Task: estimate the r2SCAN result for Ta (Im-3m, no. 229) (under uniaxial strain perpendicular to (100), in-plane lattice parameters fixed) (remark: past the first instability in r2SCAN).
Answer: elastic strain energy per atom under a tensile strain of 57% 1830.7 meV/atom, elastic strain energy per atom under a tensile strain of 60% 1950.2 meV/atom, elastic strain energy per atom under a tensile strain of 63% 2069.2 meV/atom, elastic strain energy per atom under a tensile strain of 66% 2187.8 meV/atom and elastic strain energy per atom under a tensile strain of 69% 2306.1 meV/atom